Task: estimate the DFT (r2SCAN) result for AlB$_{6}$Ho$_{2}$Ni$_{2}$ (space group Cmmm, #65) (remark: 4f moments left out).
Answer: net spin moment 0.00 μ_B/atom

Q: What does Boltzmann equation in PET-OMat, on a structure that the potential relaxed and DFT didn't give for Fe$_{4}$Os$_{2}$Si$_{3}$Ti$_{3}$ (space group I$\bar{4}$m2, #119) (temperature: 300)?
A: The average phonon thermal conductivity at 300 K from Boltzmann transport with an ML potential is 14.15 W m⁻¹ K⁻¹, the largest principal value of the lattice thermal conductivity tensor at 300 K (machine learning interatomic potential, phonon BTE) is 15.58 W m⁻¹ K⁻¹, the LTC in the most thermally resistive direction at 300 K from the phonon Boltzmann equation with MLIP force constants is 11.29 W m⁻¹ K⁻¹, the lattice thermal conductivity anisotropy ratio κ$_{max}$/κ$_{min}$ at 300 K (BTE, machine-learned potential) is 1.38, the average lattice thermal conductivity without isotope scattering at 300 K from the Boltzmann transport equation with a machine-learned interatomic potential is 14.76 W m⁻¹ K⁻¹ and the avg. phonon linewidth/frequency (300 K, BTE, ML potential) is 0.4 %.

Q: What does DFT (r2SCAN) give for Na$_{5}$NbO$_{5}$ (space group C2/c, #15)?
A: The electronic dielectric permittivity ε$_{el}$ (r2SCAN meta-GGA) is 2.85.

Task: estimate the r²SCAN+rVV10 result for BaCaClN (space group R3m, #160).
Answer: ε(0) 16.9

Task: estimate the DFT (r2SCAN) result for Nd$_{8}$O$_{19}$Se$_{9}$Ti$_{8}$ (space group P4/mmm, #123).
Answer: optical dielectric constant 7.15, lowest optic-mode frequency ω$_{opt}$,min -64 cm^-1, frequency of the highest optical mode at the Γ point (LO–TO splitting included) 1017 cm^-1, highest principal index of refraction 2.78 and largest principal Born effective charge of Ti 8.77 e

Q: What does DFT (r2SCAN) give for Be$_{6}$Rh$_{4}$Sc (space group P$\bar{6}$m2, #187)?
A: The net spin moment is 0.00 μ_B/atom.

Task: estimate the r²SCAN, from the Fermi surface result for CoGa$_{5}$Y (space group P4/mmm, #123).
Answer: mean free-carrier plasma frequency ω$_{pl}$ 4.79 eV

Q: What does hybrid DFT (HSE06) give for Ca$_{2}$Sn (dicalcium stannide) (space group Pnma, #62)?
A: The computed min. direct gap is 0.39 eV.
As measured, it has a band gap of 0.9 eV (298 K, from conductivity slope or optical absorption edge, not stated which).

Task: estimate the DFT (PBEsol) result for Pr2ScRhO6 (space group P21/c).
Answer: ΔE$_{f}$ -2.83 eV/atom

Task: estimate the DFT (r2SCAN) result for Ca$_{2}$H$_{7}$Rh (space group Imm2, #44).
Answer: ΔE$_{f}$ -0.51 eV/atom

Task: estimate the r²SCAN+U result for F$_{2}$LiNi (space group C2/m, #12).
Answer: net spin moment 0.00 μ_B/atom

Q: What does DFT (r2SCAN) give for Cu$_{2}$S$_{2}$SeSi (space group Imm2, #44)?
A: The cell volume per atom is 18.5 A^3/atom.

Task: estimate the DFT (r2SCAN) result for NaAgF4 (space group C2/m).
Answer: ΔE$_{f}$ -1.87 eV/atom

Q: What does linear response in PBEsol give for CaCu$_{5}$ (space group P6/mmm, #191)?
A: The electron-phonon coupling constant λ is 0.20.

Q: What does DFT (r2SCAN) give for scotlandite (lead(II) sulfite)?
A: The effective hole mass m$_{h}$* along the direction of largest mass is 5.12 m₀, the vertical energy spacing from the valence band edge to the next band below is 0.44 eV, the minimum energy separation to the next conduction band for states near the CBM is 0.05 eV and the closest approach in energy of the top valence band to the next lower band around the VBM is 0.29 eV.

Q: What does r²SCAN with independent particles and G0W0's gap give for SrSn4Ta4O15 (space group P-3m1) (gap: G0W0, wavelength: 285, thickness: 500)?
A: The spread in the absorption edge across light polarizations is 0.14 eV, the linear absorption coefficient at a wavelength of 285 nm is 10.86 per μm, the IPA optical dielectric constant is 4.80 and the Abbe no. is 19.7.

Q: What does r²SCAN, of the electrons alone, at long wavelengths give for F$_{8}$LiNaY$_{2}$ (space group Cmcm, #63)?
A: The birefringence δ is 0.002 and the refr. index is 1.488.

Q: What does GW (G0W0 from r²SCAN) give for Li$_{3}$Mg$_{4}$O$_{8}$Ta (space group Cm, #8)?
A: The computed band-gap energy is 5.96 eV.

Q: What does r²SCAN+D4 give for BiCl3 (space group Pnnm)?
A: The closest approach in energy of the top valence band to the next lower band around the VBM is 0.25 eV, the smallest principal effective mass of holes is 0.98 m₀, the effective hole mass m$_{h}$* along the direction of largest mass is 3.11 m₀, the vertical energy spacing from the valence band edge to the next band below is 0.47 eV, the average effective mass of the heavier carrier is 1.38 m₀ and the ratio of the larger to the smaller of the average electron and hole effective masses is 1.31.

Task: estimate the DFT (PBEsol) result for HgSr$_{2}$ (space group P4/mmm, #123).
Answer: Allen–Dynes logarithmic average frequency 6.7 meV and λ × mean-squared phonon energy 15 meV²

Q: What does hybrid DFT (HSE06) give for PrOBr (praseodymium oxybromide) (space group P4/nmm, #129) (remark: 4f levels left out)?
A: The computed min. direct gap is 5.54 eV.

Task: estimate the the Bethe-Salpeter equation (on r²SCAN's bands) result for K2CuBr3 (space group Pnma).
Answer: BSE binding energy of the lowest singlet exciton 0.877 eV, first bright exciton energy above S$_{1}$ 5 meV, energy of the first non-dark singlet exciton relative to the lowest singlet 5 meV, total oscillator strength of the lowest bright exciton 0.58 per nm³, oscillator strength of the first bright exciton along its strongest polarization direction 1.7 per nm³ and energy of the lowest singlet exciton relative to the lowest triplet 295.9 meV

Q: What does DFT (r2SCAN) give for MgPb$_{2}$Y$_{2}$Zn (space group Immm, #71) (NSP calculation)?
A: The computed band-gap energy is 0.00 eV.

Task: estimate the hybrid DFT (HSE06) result for Bi$_{2}$CaO$_{4}$ (space group I4/mmm, #139).
Answer: computed min. direct gap 1.78 eV